Computed values

DFT (PBE) predicts that a neutral O vacancy (next to 1 Mg and 3 Zn) in ordered Mg0.5Zn0.5O (space group Cm, monoclinic) (-2% biaxial strain in the (10-10) plane, 32-atom supercell) has a mean radial shift ⟨Δr⟩ of the defect's first neighbours (negative if inward) of -0.050 Å and a greatest distance moved by any host atom of 0.660 Å.
DFT (PBE) predicts that a neutral Sn-on-Ge antisite in Zn2SnGeO6 (space group R3, rhombohedral) (40-site supercell) has a mean radial shift ⟨Δr⟩ of the defect's first neighbours (negative if inward) of 0.115 Å and a greatest distance moved by any host atom of 0.136 Å.